Computed values

Q: What does ωB97X-D3(BJ) give for gaseous Pt(PF3)3⁺ (doublet, cation of: tris(trifluorophosphine)platinum)?
A: The distance from the Pt centre to the nearest ligand P atom is 2.235 Å, the maximum Pt–P distance (central atom to ligand) is 2.282 Å, the smallest P–Pt–P bond angle is 98 ° and the widest P–Pt–P angle is 163 °.